Calculated properties

[a mean-field microkinetic model on optB88-vdW//rev-vdW-DF2 (worse than guessing on published processes)] thermal Mo(CO)₆–Si₂H₆ ALD cycle for MoSi₂ on the Mo/Si-terminated (110) face of tetragonal MoSi₂, doses: 10 Pa for 2 s then 100 Pa for 10 s, with 5 s purges (remark: this model missed its lab check; growth from the precursor alone may be false; the model has no sink for the precursor's carbon, so any that stays limits growth; no growth of MoSi2, with solid SiC favoured; that may be false, as this functional puts deposition too far uphill): net Mo growth per cycle at 100 °C = 0.00 atoms/nm², net Si growth per cycle at 100 °C = 0.00 atoms/nm², net Mo growth per cycle at 200 °C = 0.10 atoms/nm², net Si growth per cycle at 200 °C = 0.20 atoms/nm²
[a mean-field microkinetic model on r²SCAN+rVV10//rev-vdW-DF2 (worse than guessing on published processes)] two-step thermal ALD of molybdenum on Mo(110) (cyclopentadienylmolybdenum tricarbonyl hydride, then H₂O), doses: 10 Pa for 2 s then 100 Pa for 10 s, with 5 s purges (remark: this model missed its lab check; the model has no sink for the precursor's carbon, so any that stays limits growth; saturation is unsure, as dense layers rebuild the surface; no growth of Mo, with solid C favoured; that may be false, as this functional puts deposition too far uphill): net Mo growth per cycle at 300 °C = 0.021 atoms/nm²